Computed values

## the aqueous conversion of [TaO(C6H4O2)(OH)2(H2O)]⁻ (distorted octahedral, singlet, ligand bound by 2 phenolic O) to [Ta(C6H4O2)(OH)4]⁻ (octahedral, singlet, ligand bound by 2 phenolic O), balanced by liquid water; ligand, in any protonation state: catecholate
LC-ωPBE-D3(BJ)/SMD//B3LYP-D4 with no outer waters results
remark: not checked against measurements
standard Gibbs energy change at 25 °C: -4.1 kJ/mol

## aqueous conversion of [Ni(H3SiO4)2(H2O)4] (octahedral, triplet, ligand bound by 1 O and 1 OH, protonated at O ×5 and coordinated O) to [Ni(H3SiO4)2(H2O)3] (square pyramidal, triplet, ligand bound by 2 O, protonated at O ×6), balanced by liquid water; ligand, in any protonation state: silicate
PBE0-D3(BJ)/SMD//B3LYP-D4 with no outer waters results
remark: not checked against measurements
standard Gibbs energy change at 25 °C: 10.7 kJ/mol